Calculated properties

HSE run on amorphous Al2O3 on amorphous InGaZn4O7, O atom (bonded to 1 H at 0.96 Å, 1 Al at 1.90 Å and 1 In at 2.26 Å; bonded to the added H; 1.2 Å into the amorphous Al2O3 from the interface) at an O vacancy with added 2 H (charge +2; 0.1 Å into the amorphous Al2O3 from the interface) in a stack (remark: one small model of the interface; includes a wider rearrangement of the stack; atoms move off their sites) finished: q_IAO(O) in the ground state = -0.77 e